Simulation summary

formula	symmetry	case	method	average P–N bond length over 4 bonds to the defect P [Å]
β-Si3N4	P63/m	Ge on Si's site next to P on Si's site, charge +1, C1 symmetry	RPBE at r2SCAN's lattice	1.661